| formula | system | method | remark | ΔΔE_TS (covered − clean, each vs. gas phase) [eV] |
|---|---|---|---|---|
| conversion of adsorbed HCOOH to adsorbed COOH plus adsorbed hydrogen on Ru(0001) covered beforehand by 1.3 hfac per nm² | 1.59 nm² cell, hfac: hexafluoroacetylacetonate | RPBE//rev-vdW-DF2 | the clean surface's cell may differ in width | 0.00 |